Computed values

When MnFe3Pd3Ni [Pmm2] (+2.4% biaxial strain in the (001) plane) is calculated with r²SCAN, the unit-cell edge length a is 2.789 Å, the b-axis lattice constant is 3.726 Å, the c-axis lattice parameter is 10.66 Å, the crystallographic density Dx is 9.003 g/cc, the average nearest-neighbour interatomic distance is 2.607 Å and the distance from nickel to the closest atom in its first coordination shell is 2.553 Å.
When KYbBr3 [Pm-3m, #221] (-0.75% biaxial strain in the (111) plane) is calculated with PBEsol, the conduction-band effective mass is 0.36 m_e.
We ran MACE-MPA-0 (machine-learned potential) on SmScP2 [R-3m, #166] and found that its V/N is 21 Å³/atom.
We ran PBEsol on CuAu-ordered Ga2PAs [P-4m2, #115] (remark: doubtful: the k-mesh, or the interpolation on it, may be too coarse) and found that its ⟨ε∞⟩ is 12.23.
When Pt5SSe8Te [P3m1, #156] (+2% biaxial strain in the (0001) plane, other dimensions held) is calculated with rev-vdW-DF2 (remark: doubtful), the DOS near EF (about ±0.4 eV) is 0.336 states/eV per atom.
When C3S8 [P-1, #2] is calculated with rVV10, the conduction-band effective mass is 1.44 m_e.
When Pb2SnSSe2 [P-3m1] is calculated with r²SCAN, the unit-cell edge length a is 4.284 Å, the c-axis lattice parameter is 10.50 Å, the crystallographic density Dx is 7.197 g/cc and the average nearest-neighbour interatomic distance is 3.005 Å.
When IrGa2O6 [Pnnm, #58] (+2% uniaxial strain along [100]) is calculated with HSE06, the calculated energy band gap is 0.0 eV.
We ran rev-vdW-DF2 on TiReS4 [P-3m1, #164] (at 2 GPa) and found that its magnetic moment per atom is 0.1 Bohr magnetons per atom.
We ran AM05 on LuY5Bi6 [C2/m, #12] (remark: doubtful: it includes the strain energy of another functional's geometry) and found that its enthalpy of formation is -0.9 eV/atom.
When RbSeO2F [P21/m] is calculated with HSE03, the calculated energy band gap is 4.9 eV.
We ran GFN1-xTB (tight binding) on GaB4As3P2 [R3m] and found that its DOS near EF (about ±0.2 eV) is 0.094 states/eV per atom.
When MnRe2O8 [P-3m1] (+1.5% biaxial strain in the (0001) plane, other dimensions held) is calculated with HSE06 (remark: not the ground state), the maximum site-projected spin moment is 4.391 μB.
We ran HSE06 on In5AlGa2PAs7 [Pm, #6] and found that its unit-cell edge length a is 8.355 Å, its b-axis lattice constant is 4.181 Å, its c-axis lattice parameter is 11.86 Å, its crystallographic density Dx is 5.194 g/cc, its average nearest-neighbour interatomic distance is 2.532 Å and its β (conventional cell) is 90.01 °.
When La2Mn2Al2C [C2/m, #12] is calculated with MS0 (remark: doubtful: it includes the strain energy of another functional's geometry), the enthalpy of formation is -0.2 eV/atom.
We ran r2SCAN+rVV10 on VSn2S3Te2Se [Cm] (on the lattice of TaSn2S3Te2Se) (remark: doubtful) and found that its DOS near EF (about ±0.2 eV) is 0.400 states/eV per atom.
When μ-Nb6Co7 [R-3m] (at 15 GPa) is calculated with r²SCAN, the unit-cell edge length a is 4.768 Å, the c-axis lattice parameter is 25.23 Å, the crystallographic density Dx is 9.729 g/cc, the average nearest-neighbour interatomic distance is 2.462 Å, the distance from cobalt to the closest atom in its first coordination shell is 2.343 Å and the maximum first-shell Co–neighbour separation r_max is 2.867 Å.
We ran MS-PBEl on C4H4Br2 [P-1] (remark: doubtful: it includes the strain energy of another functional's geometry) and found that its enthalpy of formation is 0.0 eV/atom.
We ran rMGGAC on NaTaO2 [P63/mmc, #194] and found that its conduction-band effective mass is 1.18 m_e.
We ran LAK on ZrNbCN [Pmma, #51] and found that its V/N is 12 Å³/atom.
We ran r2SCAN+D3(BJ) on SbNSe [P21/c, #14] (+2% biaxial strain in the (001) plane, other dimensions held) (remark: doubtful) and found that its conduction-band effective mass is 0.72 m_e.
When foordite (tin niobate) (+3% biaxial strain in the (001) plane) is calculated with r²SCAN, the maximum first-shell Nb–neighbour separation r_max is 2.214 Å and the strain perpendicular to the (001) plane is -2.085 %.
We ran HSE06 on MnIrCoAl [P4/nmm, #129] and found that its magnetic moment per atom is 1.3 Bohr magnetons per atom.
We ran GW (G0W0 from HSE06) on Al3B3N3SbP2 [P31m, #157] (+1.5% biaxial strain in the (0001) plane, other dimensions held) and found that its photon energy at which the absorption coefficient reaches 10 μm⁻¹ is 3.656 eV, its reflectance (589 nm) is 22.61 %, its index of refraction at 589 nm is 2.813, its optical extinction coefficient at a wavelength of 589 nm is 0.025, its index of refraction at 193 nm is 2.643 and its optical extinction coefficient at a wavelength of 193 nm is 1.730.